Simulation summary

## fluorite CaF2, N_{i} diffusion, path: the lowest for long-range travel, charge +1
PBEsol results
remark: the supercell may bias an open shell's anisotropy; not checked against measurements
biaxial strain sensitivity of the activation energy for migration, (001) plane, tension positive: 3 meV/%
min. dE_m/dε over orientations (uniaxial stress ∥ [110], tensile ε > 0): -18 meV/%
maximum strain derivative of the migration barrier over orientations, uniaxial stress along [110] (tensile strain positive): 20 meV/%

## monoclinic ZrO2, Mn_{i} diffusion, path: the lowest for long-range travel along one line, charge +2
HSE06 results
remark: a change of spin could lower the barrier; a rival form or path lies close; the supercell may bias an open shell's anisotropy; not checked against measurements
biaxial strain sensitivity of the activation energy for migration, (001) plane, tension positive: -57 meV/%
dE_m/dε (uniaxial stress ∥ [100], tensile ε > 0): 6 meV/%

## Si2N2O in Cmc2_1, #36, W_{i} diffusion, path: the lowest for long-range travel along one line, charge +2
PBEsol results
remark: a change of spin could lower the barrier; the supercell may bias an open shell's anisotropy; not checked against measurements
biaxial strain sensitivity of the activation energy for migration, (001) plane, tension positive: -151 meV/%
dE_m/dε (uniaxial stress ∥ [100], tensile ε > 0): -15 meV/%